| Crystal | Symmetry | System | observed | Theory | Remark | Result |
|---|---|---|---|---|---|---|
| InGaPAs | P2221 | - | - | PET-OMAD-S (machine-learned potential) | - | Debye temperature from elastic constants 288.9 K |
| AlVO$_4$ (aluminum vanadium oxide) | F$\bar{4}$3m | - | - | LDA | - | frequency of the lowest Γ-point optical mode (negative values denote imaginary frequencies) -54.10 1/cm |
| 4Hb-TaS$_2$ | P6$_3$/mmc | -2.25% equibiaxial strain in (11$\bar{2}$0), other strain components zero | - | r2SCAN | - | electronic density of states near the Fermi level (within about 0.4 eV) 0.488 states/eV per atom |
| Cs$_2$PbBr$_6$ (cesium lead bromide) | Fm$\bar{3}$m | - | - | r2SCAN+rVV10 | - | average volume per atom 35.7 Å^3/atom |
| CuCaAsN | P4/nmm | - | - | PBEsol | - | bulk modulus K 94 GPa |
| Mo$_3$TiCN$_3$ | Pm$\bar{3}$m | fixed TiNb$_3$CN$_3$ cell | - | PBEsol | - | electronic density of states near the Fermi level (within about 0.2 eV) 0.618 states/eV per atom |
| ZrSi$_2$O$_6$ | P$\bar{3}$1m | - | - | r2SCAN | - | effective mass of electrons 1.08 mₑ |
| InSb3N2As2 | P3m1 | - | - | r2SCAN+SOC | doubtful: the gap is so narrow that the bands may be inverted | hole eff. mass (directional harmonic avg.) 0.199 mₑ |
| CoSi$_2$ (cobalt silicide) | I4/mcm | - | CoSi2 (Fm-3m): formation enthalpy = -100 kJ/mol | RPA@PBEsol | doubtful: it includes the strain energy of another functional's geometry | formation energy -0.22 eV per atom |
| ordered Sr$_{0.5}$Ba$_{0.5}$F$_2$ | R$\bar{3}$m | - | - | r2SCAN | - | average volume per atom 18.0 Å^3/atom |
| MgLu$_2$O$_4$ (magnesium lutetium oxide) | Fd$\bar{3}$m | - | - | PBEsol | - | average volume per atom 13.4 Å^3/atom |
| MgAuZn | Imma | - | - | SCAN+rVV10 | - | electronic density of states near the Fermi level (within about 0.2 eV) 0.237 states/eV per atom |
| YGaO$_3$ (yttrium gallium oxide) | R3c | - | - | r2SCAN | - | computed bandgap 4.58 eV |
| AgHSe | Aem2 | ε$_{biax}$ = +1% in the (100) plane | - | HSE06+D3(BJ) | doubtful: it relaxed to a cell whose proportions differ from the given one's by over 8% | average volume per atom 19.8 Å^3/atom |
| La$_3$YSc$_4$S$_{12}$ (lanthanum yttrium scandium sulfide) | Pm | - | - | MS0 | - | hole eff. mass (directional harmonic avg.) 0.539 mₑ |
| Ba$_3$SrTa$_2$O$_9$ (barium strontium tantalum oxide) | P$\bar{3}$m1 | ε$_{biax}$ = -2% in the (0001) plane | - | PET-OMat-S (machine-learned potential) | - | E(ε) − E(0) 7.206 meV per atom; mean in-plane stress σ$_∥$ (positive = tensile) -3.701 GPa |